Computed values

1. MoSeTe in P-3m1, trigonal: rVV10 a-axis length 3.477 Å, length of lattice vector c 13.70 Å, mass density 7.007 g/cm^3, mean distance to the closest neighbouring atom 2.642 Å
2. Na6ZnSn2 in C2/m, monoclinic: DFT (PBE) electronic density of states near the Fermi level (within about 0.2 eV) 0.121 states/eV per atom
3. Cs2NaYF6 in Fm-3m, cubic: DFT-LDA frequency of the lowest Γ-point optical mode (negative values denote imaginary frequencies) 74.31 1/cm, mean electronic dielectric constant ε∞ 2.436, static refractive index n(0) averaged over directions 1.561, double refraction (ne − no) 0.000
4. HfWNb2O8 in Pmmm: DFT (PBEsol) electronic density of states near the Fermi level (within about 0.4 eV) 0.476 states/eV per atom